First-principles data

Task: estimate the DFT (r2SCAN) result for an O atom (bonded to 1 In, 1 Ga and 1 Zn; 2.93 Å from the defect) at an O vacancy (charge +2; the missing O was bonded to 1 In, 2 Ga and 1 Zn; nearest metals Ga at 2.3 Å, In at 2.4 Å, Ga at 2.5 Å, Ga at 2.8 Å and Zn at 2.9 Å) in am-InGaZnO4 (remark: not checked against measurements; a learned potential made the glass; without the cell's charged background, about 0.2 eV higher per unit of positive charge; with the core hole its sign may differ).
Answer: initial-state ΔBE(O 1s) vs. the O mean in the defect-free film -0.01 eV and ΔEB(O 1s, initial state) with respect to the same site in the defect-free cell 0.27 eV

Task: estimate the optB88-vdW//rev-vdW-DF2 result for CH2CHOH(a) → CH2COH(a) + H(a) on the Ni(111) facet (remark: not checked against measurements).
Answer: ΔE_rxn (species adsorbed separately) -0.04 eV